We ran MS-PBEl on a neutral O vacancy (site 2 of 2) in HCrO2 (space group Cc) (32-atom cell) and found that its net spin moment of the cell is 0.000 μB and its largest spin moment on one atom is 3.168 μB.

We ran r2SCAN+D3(BJ) on a neutral Sb vacancy (site 1 of 2) in GaAlSb2 (space group C222) (24-atom cell) and found that its net spin moment of the cell is 0.968 μB and its largest spin moment on one atom is 0.122 μB.

When a neutral Fe-on-Mg antisite (FeMg) in AlFeMgO4 (space group Imma, no. 74) (28-atom supercell) is calculated with r2SCAN meta-GGA (remark: doubtful: the moment doesn't fit the electron count, so bands are partly filled on this k-mesh), the net spin moment of the cell is 4.198 μB and the largest spin moment on one atom is 4.031 μB.

We ran r2SCAN meta-GGA on a neutral F vacancy defect (VF) (3-fold site) in F2IO2Rb (space group Pca21, no. 29) (24-atom supercell) and found that its net spin moment of the cell is 1 μB and its largest spin moment on one atom is 0.161 μB.

We ran r2SCAN meta-GGA on a substitutional Ru impurity at the Rh site (RuRh) in F6K2NaRh (space group Fm-3m, no. 225) (1 of 4 replaced) and found that its net spin moment of the cell is 1 μB and its largest spin moment on one atom is 0.701 μB.

We ran r2SCAN meta-GGA on a neutral Os interstitial (Os_i) in H6OsSr2 (space group Fm-3m, no. 225) (72-atom supercell) and found that its net spin moment of the cell is 2 μB.

We ran TM on a substitutional F impurity at the O site (FO) (site 1 of 7) in Al2GeO9Ti2 (space group C2/m, no. 12) (1 of 18 replaced) and found that its net spin moment of the cell is 1 μB and its largest spin moment on one atom is 0.387 μB.

We ran r2SCAN+rVV10 on a substitutional Ni impurity at the Al site (NiAl) (6-fold site) in Al2CaO6Si (space group Cc, no. 9) (1 of 8 replaced) and found that its net spin moment of the cell is 3 μB and its largest spin moment on one atom is 2.021 μB.

We ran r2SCAN+D3(BJ)-ATM on Si substituting for Bi in Bi2Ge3O9 (space group P63/m) (1 in 4) and found that its net spin moment of the cell is 1 μB and its largest spin moment on one atom is 0.119 μB.

When a neutral Cl vacancy in CsClF2 (space group R-3m) (32-atom cell) is calculated with r2SCAN+D4, the net spin moment of the cell is 1 μB and the largest spin moment on one atom is 0.245 μB.

We ran r2SCAN meta-GGA on a substitutional Cu impurity at the Co site (CuCo) in Co2H3Mo2NaO10 (space group C2/m, no. 12) (1 of 4 replaced) (remark: doubtful: two programs disagree under PBEsol) and found that its net spin moment of the cell is 10 μB.

We ran DFT (PBEsol) on a neutral N interstitial (N_i) in Al4B3GaN8 (space group Cm, no. 8) (48-atom supercell) (remark: doubtful: the cell isn't fully relaxed) and found that its net spin moment of the cell is 1 μB and its largest spin moment on one atom is 0.224 μB.

When a neutral Ca vacancy defect (VCa) in scheelite-type CaO4Se (24-atom supercell) is calculated with DFT (PBEsol), the net spin moment of the cell is 2 μB and the largest spin moment on one atom is 0.152 μB.

We ran DFT (PBEsol) on a neutral Sr vacancy defect (VSr) (6-fold site) in NiO6Sr4 (space group R-3c, no. 167) (44-atom supercell) and found that its net spin moment of the cell is 1.979 μB and its largest spin moment on one atom is 0.178 μB.

When a substitutional O impurity at the F site (OF) (site 2 of 3) in AuF6Sb (space group P-1, no. 2) (1 of 24 replaced) is calculated with DFT (PBEsol), the net spin moment of the cell is 1 μB and the largest spin moment on one atom is 0.272 μB.

When a substitutional Sb impurity at the Cd site (SbCd) in CdSeTe4Zn4 (space group Cm, no. 8) (1 of 5 replaced) is calculated with r2SCAN+D3(BJ), the net spin moment of the cell is 1 μB and the largest spin moment on one atom is 0.336 μB.